First-principles data

1. MgTiRhTl (F-43m): PET-OMat-S+D3(BJ) (machine-learned potential) formation energy -0.2 eV atom⁻¹
2. hexagonal Ta3AlB8 (#191): MS-B86bl formation energy -0.5 eV atom⁻¹
3. tetragonal MoFe2AlN (#123): mBEEF formation energy -0.3 eV atom⁻¹
4. orthorhombic In2NAs (#26): r²SCAN formation energy -0.1 eV atom⁻¹
5. trigonal RbCdIrBr6 (#149): r²SCAN formation energy -1.1 eV atom⁻¹
6. orthorhombic LaInSiSn (#47): SCAN+rVV10 (remark: doubtful: it includes the strain energy of another functional's geometry) formation energy -0.4 eV atom⁻¹
7. monoclinic Mg2ScWO6 (#12): r²SCAN formation energy -2.8 eV atom⁻¹
8. cubic Ni3PdIn8 (#221): SCAN+rVV10 formation energy -0.3 eV atom⁻¹
9. tetragonal ordered Si0.5Ge0.5O2 (#109): SCAN+rVV10 (remark: doubtful: it includes the strain energy of another functional's geometry) formation energy -2.4 eV atom⁻¹
10. MgSnSSe (C2/m): GAM formation energy -0.5 eV atom⁻¹
11. SnGe5 (P63mc): PBEsol formation energy 0.1 eV atom⁻¹
12. tetragonal AlAsO4 (#109): r²SCAN formation energy -2.2 eV atom⁻¹; vs experimental value: AlAsO4 (P3121): formation enthalpy -1431.1 kJ/mol (298.15 K)
13. orthorhombic PtCuPSe2 (#36): r²SCAN formation energy -0.4 eV atom⁻¹
14. monoclinic AcCuF6 (#12): PBEsol formation energy -2.8 eV atom⁻¹
15. hexagonal ZrAuIn (#186): vdW-DF3-opt2 formation energy -0.5 eV atom⁻¹
16. Al2In2BiAsSb2 (Fmm2): r²SCAN formation energy -0.2 eV atom⁻¹
17. trigonal MgCd4Hg3Se8 (#156): r²SCAN formation energy -0.7 eV atom⁻¹
18. cubic Rb2LiYI6 (#225): r²SCAN formation energy -1.8 eV atom⁻¹
19. hexagonal Zr6PdSi2 (#189): PBEsol formation energy -0.6 eV atom⁻¹
20. trigonal HfZr4S3Se7 (#156): r²SCAN (remark: doubtful: it includes the strain energy of another functional's geometry) formation energy -1.6 eV atom⁻¹
21. GaScGe2O7 (C2): r²SCAN+D3(BJ) (remark: doubtful: it includes the strain energy of another functional's geometry) formation energy -2.4 eV atom⁻¹
22. cubic TaRhCo4 (#216): PBEsol formation energy -0.2 eV atom⁻¹
23. Cu3ZnAl2 (P4/mmm): PBEsol formation energy -0.2 eV atom⁻¹
24. rhombohedral ordered AlP0.6As0.4 (#160): r²SCAN formation energy -0.7 eV atom⁻¹